PBE0 gives BaCoTaO5 in C2/c a calculated widest gap near the Fermi level of 3.164 eV, a calculated gap between filled and empty levels of 3.164 eV and a largest spin moment on one atom of 3.040 μB.
GW (G₀W₀@HSE06) gives GaAl5N5P in R3 a calculated widest gap near the Fermi level of 4.074 eV and a calculated gap between filled and empty levels of 4.074 eV.
optB88-vdW gives a neutral vacancy on the strontium sublattice in SrBeSbH in P3m1 (supercell of 72 atoms) a calculated widest gap near the Fermi level of 1.553 eV and a calculated gap between filled and empty levels of 0.000 eV.
r2SCAN+D3(BJ)-ATM gives a neutral vacancy on the selenium sublattice (6-fold site) in Cs2ZrSe3 in Cmcm (supercell of 24 atoms) a calculated widest gap near the Fermi level of 1.901 eV and a calculated gap between filled and empty levels of 0.552 eV.
M06-SX gives Ca6TiO8 in Fm-3m a calculated widest gap near the Fermi level of 5.697 eV and a calculated gap between filled and empty levels of 5.697 eV.
HSE gives indium mononitride a calculated widest gap near the Fermi level of 0.722 eV and a calculated gap between filled and empty levels of 0.722 eV. Measurements on it find a band gap of 0.7 eV (300 K, direct).
r²SCAN gives a neutral vacancy on the nitrogen sublattice in Al8NP7 in P-4m2 (supercell of 64 atoms) a calculated widest gap near the Fermi level of 1.402 eV and a calculated gap between filled and empty levels of 0.000 eV.
HSE gives antimony substituting for cadmium in hexagonal lithium cadmium borate (1 out of 6) a calculated widest gap near the Fermi level of 2.452 eV and a calculated gap between filled and empty levels of 0.000 eV.